DFT results

cubic cesium lithium bismuth chloride (Cs2LiBiCl6) (Fm-3m), at 4 GPa
functional: PBEsol
volume: 25.5 Å³ per atom

orthorhombic ordered Ga0.5Al0.5P (Pmc2_1)
functional: PBE+SOC
hole mass (harmonic mean over directions): 0.386 m_e

monoclinic ZrSi2O6 (C2), +2% uniaxial strain along [100]
functional: RPBE
hole mass (harmonic mean over directions): 3.106 m_e
energy relative to the unstrained cell: 1.381 meV/atom
uniaxial stress, positive in tension: 1.390 GPa

monoclinic Ag5CuBi2 intermetallic (Pm)
functional: PBE+D3(BJ)
formation energy: 0.10 eV per atom